Simulation summary

- amorphous In₂O₃, O atom (neighbours In at 2.07 Å (which has 5 O), In at 2.10 Å (5 O), In at 2.15 Å (7 O), In at 2.31 Å (5 O); 2.66 Å from the defect) at interstitial H (charge -1; as H on metal; nearest metals In at 1.9 Å, In at 2.0 Å, In at 2.8 Å, In at 2.8 Å and In at 3.1 Å): r2SCAN ΔSCF (remark: not checked against measurements; a learned potential made the glass; usually not the lowest form at this charge; includes a lasting rearrangement of the glass; without the cell's charged background, about 0.2 eV higher per unit of positive charge) core-electron binding energy shift ΔCEBE of O 1s from the O mean in the defect-free film -0.15 eV
- pristine (001) facet of C54-type TiSi₂, O atom (bonded to C, and to Ti of the surface) of intact adsorbed CoCp(CO)2, coverage 0.64 per nm²: RPBE ΔSCF on r2SCAN+rVV10 geometries (remark: not checked against measurements; the thin slab distorts; the surface is metastable, as it has a lower form; at best metastable, as a reacted form is lower; a bond of the surface opens) core-level O 1s binding-energy shift (relative to O bonded to C in gaseous CoCp(CO)2, after adding the adsorbate-free surface's work function) -3.67 eV
- Ru(0001), with a full layer of H in fcc hollows, O atom (bonded to 2 O, and to Ru of the surface) of intact adsorbed O3, coverage 0.99 per nm²: PBEsol ΔSCF on r2SCAN+rVV10 geometries (remark: not checked against measurements; at best metastable, as a reacted form is lower; a bond of the surface opens) core-level O 1s binding-energy shift (relative to O bonded to 2 O in gaseous O3, after adding the adsorbate-free surface's work function) -8.93 eV
- amorphous indium gallium zinc oxide with an atomic ratio of In:Ga:Zn = 3:1:1, O atom (neighbours Zn at 1.93 Å (which has 4 O), Zn at 1.94 Å (4 O), Zn at 1.96 Å (4 O), In at 2.09 Å (5 O); 2.98 Å from the defect) at an O vacancy (charge +2; the missing O was bonded to 2 In and 2 Zn; nearest metals Zn at 2.2 Å, Zn at 2.7 Å, In at 2.9 Å, Ga at 3.1 Å and Ga at 3.1 Å): LAK ΔSCF on r2SCAN geometries (remark: not checked against measurements; a learned potential made the glass; without the cell's charged background, about 0.2 eV higher per unit of positive charge) core-electron binding energy shift ΔCEBE of O 1s from the O mean in the defect-free film 0.37 eV
- amorphous SiO2 on β-Ga2O3(-201), O atom (bonded to 2 Si at 1.66 to 1.70 Å and 1 Ga at 2.12 Å; 1.5 Å into the amorphous SiO2 from the interface) in a stack: HSE06 ΔSCF (remark: atoms' shifts narrowly missed their lab check; one small model of the interface; includes this model's interface dipole) O 1s binding energy shift with respect to the average peak position within the β-Ga₂O₃ 1.89 eV
- amorphous Al2O3 on amorphous InGaZn4O7, O atom (bonded to 1 H at 0.96 Å, 2 Zn at 1.97 to 2.08 Å and 1 In at 2.22 Å; bonded to the added H; 2.9 Å into the amorphous InGaZn4O7 from the interface) at Al on Zn's site with added H (charge +2; 2.2 Å into the amorphous InGaZn4O7 from the interface) in a stack: PBEsol ΔSCF on HSE06 geometries (remark: atoms' shifts narrowly missed their lab check; one small model of the interface; includes a wider rearrangement of the stack) ΔE_B(O 1s) referenced to the average line position inside the a-InGaZn₄O₇ layer without the defect 1.85 eV, initial-state contribution to the O 1s core-level shift relative to the mean line position inside defect-free amorphous InGaZn₄O₇ 0.85 eV, screening contribution to the O 1s binding-energy shift with respect to the average inside the a-InGaZn₄O₇ without the defect 1.00 eV
- dehydrated amorphous SiO₂ with strained, exposed Si sites and 1.4 free OH/nm², O atom (in C7H5CoO2; bonded to C) of reacted CoCp(CO)2 (inserted into a surface Si-O bond), coverage 0.69 per nm²: PBEsol ΔSCF on r2SCAN+rVV10 geometries (remark: not checked against measurements; one small patch, and a learned potential made the glass; the surface is metastable, as it has a lower form; other products may be lower) core-level O 1s binding-energy shift (relative to O bonded to C in gaseous CoCp(CO)2) -1.81 eV
- amorphous InGaZnO₄, O atom (of a hydroxyl; neighbours Ga at 1.89 Å (which has 5 O), In at 2.09 Å (5 O); H at 1.013 Å; 1.01 Å from the defect) at an O vacancy holding two H (charge +2; as one H on metal and a hydroxyl; the missing O was bonded to 2 In and 1 Zn; nearest metals In at 2.0 Å, In at 2.3 Å, Zn at 2.7 Å, Ga at 3.4 Å and Ga at 3.6 Å): r2SCAN ΔSCF (remark: a learned potential made the glass; the structure isn't a minimum in HSE06; without the cell's charged background, about 0.2 eV higher per unit of positive charge) core-electron binding energy shift ΔCEBE of O 1s from the O mean in the defect-free film 1.08 eV
- fluorinated monoclinic HfO₂(1̄11) with a surface F density of 18.3 × 10¹⁴ cm⁻², O atom (bonded to C; one of 5 alike) of intact adsorbed Mo(CO)6, coverage 0.76 per nm²: PBEsol ΔSCF on r2SCAN+rVV10 geometries (remark: not checked against measurements; the surface is metastable, as it has a lower form; a bond of the surface opens) core-level O 1s binding-energy shift (relative to O bonded to C in gaseous hexacarbonylmolybdenum) -0.16 eV
- film of ZrO₂ on SiO₂-covered Si(001), O atom (bonded to 1 Si at 1.64 Å and 1 Zr at 1.96 Å with an angle of 128°; 2.0 Å into the amorphous SiO2 from the SiO2/ZrO2 interface nearest the channel's upper face) in a stack: PBEsol ΔSCF on HSE06 geometries (remark: atoms' shifts narrowly missed their lab check; one small model of the interface; a final state kept from drawing electrons into an empty level) ΔBE(O 1s) vs. the interior mean of the a-SiO₂ on the channel's top surface -0.79 eV, O 1s initial-state shift with respect to the average binding energy in the interior of the amorphous SiO₂ on top of the channel -0.17 eV, O 1s final-state shift vs. the mean peak position inside the a-SiO₂ on the channel's top face -0.62 eV
- a-HfO₂/a-InGa₃Zn₂O₈ stack, O atom (bonded to 2 Ga at 1.90 to 2.06 Å, 1 Hf at 2.17 Å and 1 In at 2.29 Å; 0.9 Å into the amorphous InGa3Zn2O8 from the interface) in a stack: r2SCAN ΔSCF on HSE06 geometries (remark: atoms' shifts narrowly missed their lab check; one small model of the interface) O 1s binding energy shift relative to the average inside the amorphous InGa₃Zn₂O₈ 0.36 eV
- amorphous HfO2 on amorphous In2O3, O atom (bonded to 3 Hf at 1.95 to 2.63 Å; 1.7 Å into the amorphous HfO2 from the interface) in a stack: PBEsol ΔSCF on HSE06 geometries (remark: atoms' shifts narrowly missed their lab check; one small model of the interface; includes this model's interface dipole) O 1s binding energy shift relative to the average inside the amorphous In₂O₃ -0.38 eV, initial-state O 1s CLS (vs. a-In₂O₃ interior average) -0.76 eV, ΔBE(O 1s) from final-state screening (vs. a-In₂O₃ interior average) 0.38 eV
- bare hexagonal La2O3(0001), surface O atom (bonded to 4 La; 0.8 Å below the adsorbate-free surface's top heavy atom; one of 3 alike) beside the adsorbed product of the step HfCl4 → HfCl3* + Cl*, coverage 0.83 per nm²: r2SCAN ΔSCF on r2SCAN+rVV10 geometries (remark: its lab check passed, but had no case like this; the substrate's O line converged slowly; the product may have lower forms; a little less sure, as it converged slowly) ΔBE(O 1s) vs. the substrate peak -0.08 eV, final-state term of ΔE_B(O 1s) relative to the substrate peak 0.15 eV
- Al₂O₃-covered GaN(0001), O atom (bonded to 3 Al at 1.77 to 1.91 Å; 2.4 Å from the defect's centre; 2.8 Å into the amorphous Al2O3 from the interface at the Ga face (0001) of GaN) at an O vacancy (charge 0; 0.8 Å into the amorphous Al2O3 from the interface at the Ga face (0001) of GaN) in a stack: HSE06 ΔSCF (remark: atoms' shifts narrowly missed their lab check; one small model of the interface; the glass has partly ordered) ΔBE (O 1s, same atom, with defect minus without) 0.11 eV
- bare Cu(111), O atom (in CO; bonded to C) of reacted Fe(CO)5 (split into C4FeO4 (on Cu) and CO (on Cu)), coverage 1.14 per nm²: PBEsol ΔSCF on r2SCAN+rVV10 geometries (remark: not checked against measurements; other products may be lower) O 1s BE shift (adsorbate-free surface's work function added, ref. average of the inequivalent C-bonded O atoms in Fe(CO)₅ gas) -3.71 eV
- amorphous gallium zinc oxide with an atomic Ga:Zn ratio of 1:2, O atom (neighbours Ga at 1.86 Å (which has 4 O), Zn at 2.01 Å (4 O), Zn at 2.01 Å (4 O), Zn at 2.18 Å (4 O); 2.73 Å from the defect) at an O vacancy (charge +2; the missing O was bonded to 4 Zn; nearest metals Zn at 2.1 Å, Zn at 2.4 Å, Zn at 2.5 Å, Zn at 2.9 Å and Ga at 3.0 Å): HSE06 ΔSCF on r2SCAN geometries (remark: not checked against measurements; a learned potential made the glass; includes a lasting rearrangement of the glass; without the cell's charged background, about 0.2 eV higher per unit of positive charge) core-electron binding energy shift ΔCEBE of O 1s from the O mean in the defect-free film 0.25 eV
- amorphous indium gallium zinc oxide with an atomic ratio of In:Ga:Zn = 5:1:6, O atom (neighbours Ga at 1.86 Å (which has 4 O), Zn at 1.99 Å (4 O), Zn at 1.99 Å (4 O), In at 2.24 Å (6 O)), defect-free, quenched sample 3: LAK ΔSCF on r2SCAN geometries (remark: not checked against measurements; a learned potential made the glass) core-electron binding energy shift ΔCEBE of O 1s from the O mean in the defect-free film 0.22 eV
- amorphous indium gallium zinc oxide with an atomic ratio of In:Ga:Zn = 3:1:2, O atom (neighbours In at 2.04 Å (which has 6 O), In at 2.08 Å (6 O), In at 2.19 Å (6 O)), defect-free, quenched sample 7: r2SCAN ΔSCF (remark: not checked against measurements; a learned potential made the glass) core-electron binding energy shift ΔCEBE of O 1s from the O mean in the defect-free film -0.39 eV
- amorphous indium gallium zinc oxide with an atomic ratio of In:Ga:Zn = 1:3:6, O atom (of a hydroxyl; neighbours Zn at 1.94 Å (which has 4 O), Zn at 2.03 Å (5 O), Zn at 2.07 Å (4 O); H at 1.020 Å; 1.02 Å from the defect) at interstitial H (charge +1; as a hydroxyl; nearest metals Zn at 2.2 Å, Zn at 2.4 Å, Zn at 2.4 Å, Ga at 2.6 Å and Zn at 2.8 Å): HSE06 ΔSCF on r2SCAN geometries (remark: a learned potential made the glass; includes a lasting rearrangement of the glass; without the cell's charged background, about 0.2 eV higher per unit of positive charge) core-electron binding energy shift ΔCEBE of O 1s from the O mean in the defect-free film 1.27 eV
- α-GaN, defect pair of a Mg substitutional on Ga and an O substitutional on N, charge 0, atom: O with 3 Ga at 1.99 to 2.00 Å and 1 Mg at 2.05 Å, part of the defect: HSE06 ΔSCF on r2SCAN geometries (remark: such values missed their lab check) O 1s core-level binding energy shift relative to substitutional O on the N site in charge state +1 -0.59 eV
- bare CoSi₂(111) slab whose topmost trilayer is Si–Co–Si, O atom (bonded to C and Si, and to Si of the surface; one of 3 alike) of intact adsorbed Si(OEt)4, coverage 0.91 per nm²: r2SCAN ΔSCF on r2SCAN+rVV10 geometries (remark: not checked against measurements) core-level O 1s binding-energy shift (relative to O bonded to C and Si in gaseous Si(OEt)4, after adding the adsorbate-free surface's work function) 0.40 eV, initial-state part of the O 1s shift (relative to O bonded to C and Si in gaseous Si(OEt)4, after adding the adsorbate-free surface's work function) 3.19 eV, final-state (screening) part of the O 1s shift (relative to O bonded to C and Si in gaseous Si(OEt)4, after adding the adsorbate-free surface's work function) -2.79 eV
- monoclinic HfO₂(001)/amorphous SiO₂ stack, O atom (bonded to 4 Hf at 2.11 to 2.52 Å; 2.5 Å from the defect's centre; 2.6 Å into the monoclinic HfO2 from the interface) at an O vacancy (charge 0; 1.5 Å into the monoclinic HfO2 from the interface) in a stack: PBEsol ΔSCF on HSE06 geometries (remark: atoms' shifts narrowly missed their lab check; one small model of the interface) ΔBE (O 1s, same atom, with defect minus without) 0.04 eV, initial-state contribution to the O 1s core-level shift relative to the same atom without the defect 0.16 eV, core-hole screening contribution to the O 1s shift with respect to the same atom in the absence of the defect -0.12 eV
- amorphous Hf0.5Zr0.5O2 on amorphous SiO2, O atom (bonded to 2 Si at 1.57 Å with an angle of 172°; 6.0 Å into the amorphous SiO2 from the interface) in a stack: PBEsol ΔSCF on HSE06 geometries (remark: atoms' shifts narrowly missed their lab check; one small model of the interface; includes this model's interface dipole) O 1s binding energy shift relative to the average inside the amorphous Hf₀.₅Zr₀.₅O₂ 1.71 eV, initial-state O 1s CLS (vs. a-Hf₀.₅Zr₀.₅O₂ interior average) -0.27 eV, ΔBE(O 1s) from final-state screening (vs. a-Hf₀.₅Zr₀.₅O₂ interior average) 1.98 eV
- Al₂O₃ film on a cation-terminated (001) In₀.₅Ga₀.₅As substrate, O atom (bonded to 3 Al at 1.76 to 1.95 Å; 5.8 Å into the amorphous Al2O3 from the interface) in a stack: PBEsol ΔSCF on HSE06 geometries (remark: atoms' shifts narrowly missed their lab check; one small model of the interface; the alloy is an ordered stand-in) O 1s binding energy shift relative to the average inside the amorphous Al₂O₃ -0.07 eV, initial-state O 1s CLS (vs. a-Al₂O₃ interior average) -0.05 eV, ΔBE(O 1s) from final-state screening (vs. a-Al₂O₃ interior average) -0.02 eV
- Mo(110) surface with a 1/2 ML (2×1) oxygen overlayer in threefold sites, O atom (bonded to H and C, and to 2 Mo of the surface) of intact adsorbed MeOH, coverage 0.89 per nm²: RPBE ΔSCF on r2SCAN+rVV10 geometries (remark: not checked against measurements) core-level O 1s binding-energy shift (relative to O bonded to H and C in gaseous MeOH, after adding the adsorbate-free surface's work function) -0.30 eV
- monoclinic Ga₂O₃, defect pair of an In substitutional on Ga and the O vacancy, charge 0, on the O site with 3 Ga at 1.84 to 1.94 Å and the Ga site with 4 O at 1.84 to 1.87 Å, atom: O with 2 Ga at 1.90 to 1.91 Å and 1 In at 2.08 Å, 2.1 Å from the defect: PBEsol ΔSCF on r2SCAN geometries (remark: such values missed their lab check) O 1s binding energy shift with respect to the corresponding site in the pristine bulk -0.66 eV, O 1s core-level binding energy shift relative to the average over O sites in the perfect crystal -0.88 eV
- metal-insulator-metal stack of monoclinic (010) HfO₂ with (001) TiN electrodes and an additional oxygen dose of 3.7 × 10¹⁴ atoms/cm², O atom (bonded to 1 Al at 1.87 Å, 2 Hf at 2.08 to 2.56 Å and 1 Ti at 2.08 Å; bonded to the added Al; 2.0 Å into the monoclinic HfO2(010) from the electrode's outer plane) at Al on N's site (2.4 Å into the monoclinic HfO2(010) from the electrode's outer plane) in a stack: LAK ΔSCF on r2SCAN geometries (remark: atoms' shifts narrowly missed their lab check; one small model of the interface; includes a wider rearrangement of the stack; atoms move off their sites) ΔBE (O 1s, same atom, with defect minus without) 0.86 eV
- Al2SiO5 on GaN(0001), O atom (bonded to 2 Al at 1.67 to 1.68 Å with an angle of 150°; 3.3 Å into the amorphous Al2SiO5 from the interface at the Ga face (0001) of GaN) in a stack: PBEsol ΔSCF on HSE06 geometries (remark: atoms' shifts narrowly missed their lab check; one small model of the interface) O 1s binding energy shift relative to the average inside the amorphous Al₂SiO₅ -1.57 eV, initial-state O 1s CLS (vs. a-Al₂SiO₅ interior average) -1.30 eV, ΔBE(O 1s) from final-state screening (vs. a-Al₂SiO₅ interior average) -0.27 eV
- hydroxylated α-Al₂O₃(0001) (15.3 bridging OH/nm²), O atom (in C2H6AlO3; bonded to C and O; accepting an H bond from O) of the adsorbed product of the step O-AlMe2* + O3 → O-AlMe(OOOMe)* (earlier: AlMe3 monomer binds at O-H and loses Me as CH4), coverage 0.73 per nm²: HSE06 ΔSCF on r2SCAN+rVV10 geometries (remark: not checked against measurements; the product may have lower forms; less sure, as electrons probably drifted into a level that the hole pulls down) O 1s core-level shift (CLS) from O bonded to O in the free O₃ molecule -4.09 eV
- a-Al₂O₃/a-InGa₃Zn₂O₈ stack, O atom (bonded to 3 Al at 1.75 to 1.96 Å; 2.3 Å from the defect's centre; 5.4 Å into the amorphous Al2O3 from the interface) at an O vacancy (charge +2; 5.2 Å into the amorphous Al2O3 from the interface) in a stack: PBEsol ΔSCF on HSE06 geometries (remark: atoms' shifts narrowly missed their lab check; one small model of the interface) ΔBE (O 1s, same atom, with defect minus without) 0.86 eV, initial-state contribution to the O 1s core-level shift relative to the same atom without the defect 0.97 eV, core-hole screening contribution to the O 1s shift with respect to the same atom in the absence of the defect -0.11 eV
- amorphous HfO2 between Ti3AlC(001) electrodes, O atom (bonded to 4 Hf at 2.09 to 2.55 Å and 1 Ti at 2.42 Å; 2.4 Å into the amorphous HfO2 from the electrode's outer plane) in a stack: r2SCAN ΔSCF (remark: atoms' shifts narrowly missed their lab check; one small model of the interface; the stack's own moments are left out; the shift's zero is unsure by a few tenths of an eV) ΔBE(O 1s) vs. the mean in amorphous HfO₂ at 3–5.5 Å from the metal 0.75 eV
- amorphous In-Ga-Zn oxide (In:Ga:Zn = 1:4:1), O atom (neighbours Zn at 1.84 Å (which has 4 O), Ga at 1.92 Å (5 O), Ga at 1.93 Å (5 O); 2.4 Å from the defect) at interstitial H (charge -1; as H on metal; nearest metals Ga at 1.6 Å, Ga at 2.5 Å, In at 2.7 Å, Ga at 2.9 Å and Ga at 3.4 Å): r2SCAN ΔSCF (remark: not checked against measurements; a learned potential made the glass; usually not the lowest form at this charge; without the cell's charged background, about 0.2 eV higher per unit of positive charge) core-electron binding energy shift ΔCEBE of O 1s from the O mean in the defect-free film -0.73 eV